Task: estimate the LAK on r²SCAN geometries result for an O atom (bonded to 3 Ga; 3.87 Å from the defect) at an O vacancy (charge 0; the missing O was bonded to 1 Ga and 3 Zn; nearest metals Ga at 1.6 Å, Zn at 1.7 Å, Zn at 2.5 Å, Zn at 2.6 Å and Zn at 3.7 Å) in low-density a-InGaZnO4 (ρ = 5.24 g/cm³) (remark: such values missed their lab check; a learned potential made the glass).
Answer: ¹⁷O quadrupole coupling constant (C_Q) 5.50 MHz